DFT results

* rhombohedral Sb(0001) (#166), film thickness 11.0 Å: PBE work function 4.20 eV [experiment: Sb (rhombohedral, R-3m): work function = 4.55 eV]
* Pd2InSb, (100) slab, thickness ≈ 8 Å, indices referred to the ordered cell, Sn substituted for the outermost In: r²SCAN work function 4.44 eV
* rhombohedral RuNiSi4(11-20) (#166), film thickness 5.8 Å: PBE work function 4.76 eV
* rhombohedral RbCd4As3(11-20) (#166), film thickness 11.2 Å: PBEsol work function 4.12 eV
* rutile VO2(100) (#136), film thickness 9.1 Å: PBE work function 5.58 eV [experiment: VO2 (P21/c): work function = 4.81 eV]
* hexagonal AgMg3(0001) (#194), film thickness 7.3 Å: PBEsol work function 4.01 eV
* rhombohedral CoNiSi4(11-20) (#166), film thickness 3.8 Å: r²SCAN work function 4.71 eV
* CdZnO2 (Pmn21), (010) surface, 12.2 Å film: PBEsol work function 5.57 eV
* L12 TiZn3(111) (#221), film thickness 6.7 Å: PBEsol work function 4.02 eV
* rhombohedral SnCdTe2(11-20) (#166), film thickness 8.6 Å: LDA work function 4.58 eV
* hexagonal W2CSi(11-20) (#187), film thickness 7.4 Å: PBEsol work function 4.51 eV
* monoclinic ordered PtGe0.5Si0.5(010) (#11), film thickness 5.5 Å: RPBE work function 4.66 eV